Calculated properties

With rev-vdW-DF2, we obtain for PtI2 adsorbed on Si-terminated PtSi(011) (axes b < a < c) a shortest bond from adsorbate Pt to surface Si of 2.29 Å, a shortest bond from adsorbate Pt to surface Pt of 2.77 Å, a shortest bond from adsorbate I to surface Si of 2.58 Å and a longest Pt-I bond length within the adsorbate of 2.80 Å.